Simulation summary

Cu4 In3 Ni4 Pd1 in P3m1, trigonal was studied in AM05 (remark: doubtful: it includes the strain energy of another functional's geometry), where its energy of formation equals -0.01 eV/atom.
Within DFT-PBEsol, F6 K1 Rb2 Ru1 in Fm-3m, cubic is found to have an energy of formation of -2.34 eV/atom.
Within TM, Hg1 Mn5 Se3 Te3 in P3m1, trigonal is found to have a density of states within about 0.4 eV of the Fermi level of 0.383 states/eV per atom, a spin polarisation near the Fermi level of -74.70 % and a largest spin moment on one atom of 4.408 μB.
Ag5 As1 Ga1 in P4/mmm, tetragonal was studied in DFT (LDA), where its density of states within about 0.2 eV of the Fermi level equals 0.321 states/eV per atom.